{"compound": "Na3CuFe2O6 (sodium copper iron oxide)", "space_group": "C2/m", "method": "r2SCAN+U", "computed energy gap [eV]": 0.0}
{"compound": "Li2Hf4O9", "space_group": "C2/m", "method": "HSE", "computed energy gap [eV]": 4.4}
{"compound": "SmPd3Tl5 intermetallic", "space_group": "Amm2", "method": "r²SCAN", "remark": "4f levels left out", "computed energy gap [eV]": 0.0}
{"compound": "KBrF4 (potassium tetrafluorobromate)", "space_group": "P4/mmm", "method": "PBE0", "computed energy gap [eV]": 5.7}
{"compound": "PdAuHg intermetallic", "space_group": "P4mm", "method": "r²SCAN", "computed energy gap [eV]": 0.0}
{"compound": "Sc2AlC2Cl", "space_group": "R3m", "method": "HSE", "computed energy gap [eV]": 1.1}
{"compound": "Ca3Mg3N4 (calcium magnesium nitride)", "space_group": "P3m1", "method": "DD-RSH-CAM", "computed energy gap [eV]": 2.6}
{"compound": "ordered Rb1.5Li1.5Sb", "space_group": "R-3m", "method": "r2SCAN+rVV10", "computed energy gap [eV]": 1.5}
{"compound": "Ni9Ga7 intermetallic", "space_group": "Pm-3m", "method": "r²SCAN", "computed energy gap [eV]": 0.0}
{"compound": "Li2La2Ti3O10", "space_group": "I4/mmm", "method": "HSE", "computed energy gap [eV]": 3.6, "experimental value": "band gap 3.64 eV (powder)"}
{"compound": "Zn(OH)2 (zinc hydroxide)", "space_group": "Cmc2_1", "method": "HSE", "computed energy gap [eV]": 4.2}
{"compound": "Tl2PtI4Cl2", "space_group": "P2_1/c", "method": "HSE", "computed energy gap [eV]": 1.4}
{"compound": "MnRhSi", "space_group": "P-62m", "method": "GGA-PBE", "computed energy gap [eV]": 0.0}
{"compound": "Ba2ZrGeO6", "space_group": "Fm-3m", "method": "DD-r2SCANH with spin-orbit coupling", "computed energy gap [eV]": 6.5}
{"compound": "matlockite-type strontium fluorobromide", "method": "HSE", "computed energy gap [eV]": 6.5}
{"compound": "MnO(OH)2 (manganese(IV) oxyhydroxide)", "space_group": "Cc", "method": "r2SCAN+U", "computed energy gap [eV]": 1.3}
{"compound": "NaInSnSe4 (sodium indium tin selenide)", "space_group": "I-4", "method": "HSE", "computed energy gap [eV]": 2.5}
{"compound": "GdPt4In", "space_group": "F-43m", "method": "r²SCAN", "computed energy gap [eV]": 0.0}
{"compound": "NaGeNbO5", "space_group": "C2/c", "method": "r²SCAN", "computed energy gap [eV]": 3.4}
{"compound": "Ba7MnHgGe (barium manganese mercury germanide)", "space_group": "P4/nmm", "method": "r²SCAN", "computed energy gap [eV]": 0.0}
{"compound": "Hf2SnS6 (hafnium tin sulfide)", "space_group": "P-3m1", "method": "GGA-PBE", "computed energy gap [eV]": 1.2}
{"compound": "Ba2BeWO6 (barium beryllium tungsten oxide)", "space_group": "R3m", "method": "PBE0", "computed energy gap [eV]": 5.8}
{"compound": "Cs2MgScCl6 (cesium magnesium scandium chloride)", "space_group": "P-6m2", "method": "HSE", "computed energy gap [eV]": 1.6}
{"compound": "Mn2NbSn", "space_group": "P42/mmc", "method": "r²SCAN", "computed energy gap [eV]": 0.0}
{"compound": "LiZn2AlTe4 (lithium zinc aluminum telluride)", "space_group": "I-42m", "method": "r2SCAN+rVV10", "computed energy gap [eV]": 2.2}
{"compound": "LiHoO2 (lithium holmium oxide)", "space_group": "R-3m", "method": "HSE", "remark": "4f levels left out", "computed energy gap [eV]": 6.1}
{"compound": "CsAuO (cesium gold oxide)", "space_group": "I4/mmm", "method": "HSE06+D3", "computed energy gap [eV]": 2.4}
{"compound": "BaSrZrO4 (barium strontium zirconium oxide)", "space_group": "C2/m", "method": "r²SCAN", "computed energy gap [eV]": 3.7}
{"compound": "As2S3 (arsenic trisulfide)", "space_group": "C2", "method": "r2SCAN+D4", "computed energy gap [eV]": 1.5, "experimental value": "As2S3 (amorphous): optical gap 2.36 eV (298 K, Tauc gap)"}
{"compound": "Ag2SrO2 (silver strontium oxide)", "space_group": "I4_1/amd", "method": "HSE", "computed energy gap [eV]": 2.7}
{"compound": "Ba2HfP2S", "space_group": "P-3m1", "method": "r2SCAN+rVV10", "computed energy gap [eV]": 0.1}
{"compound": "Li4YAl8", "space_group": "I4/mmm", "method": "GGA-PBE", "computed energy gap [eV]": 0.0}